DFT results

[r2SCAN molecular dynamics] Si(111), with one CH3 on each top Si atom, recoil ejection of Si from the surface, kick along the outward normal to the Si atom, which has 4 Si-Si bonds to the surface and lies 3.09 Å below the highest atom, 1.15 nm² cell at 0 K, one trajectory after a recoil of 16.5 eV: magnetic moment within the Si's atomic spheres (at 49.76 fs) = 0.38 μB, magnetic moment within the Si's atomic spheres (at 64.76 fs) = 0.45 μB, magnetic moment within the Si's atomic spheres (at 87.26 fs) = 0.47 μB, magnetic moment within the Si's atomic spheres (at 211.76 fs) = 0.58 μB, magnetic moment within the Si's atomic spheres (at 247.76 fs) = 0.57 μB
[r2SCAN molecular dynamics] bare α-quartz SiO2(0001), closed by siloxane bridges, recoil ejection of Si from the surface, outward normal impulse on the silicon atom, bound to the surface via 4 oxygen neighbors and recessed 0.63 Å from the highest atom, recoil energy 26.31 eV, one trajectory in a 1.44 nm² cell at 0 K: magnetic moment within the Si's atomic spheres (at 4.09 fs) = 0.00 μB, magnetic moment within the Si's atomic spheres (at 8.5 fs) = 0.19 μB, magnetic moment within the Si's atomic spheres (at 12.36 fs) = 0.29 μB, magnetic moment within the Si's atomic spheres (at 17.46 fs) = 0.02 μB, magnetic moment within the Si's atomic spheres (at 23.36 fs) = 0.02 μB, magnetic moment within the Si's atomic spheres (at 29.18 fs) = 0.07 μB